When GaB3P4 (Amm2) (Imm2 order) is calculated with PET-OMat-S (machine-learned potential), the formation energy is -0.20 eV/atom. We ran PET-OMat-S (machine-learned potential) on NbSi2CGe2 (Imm2) and found that its formation energy is 0.27 eV/atom. When ScAlAs2 (No. 123) is calculated with MACE-MPA-0 (machine-learned potential), the formation energy is -0.70 eV/atom. When ordered NiSi0.25Ge0.75 (No. 6) is calculated with DFT (PBE) (remark: doubtful: it includes the strain energy of another functional's geometry), the formation energy is -0.32 eV/atom.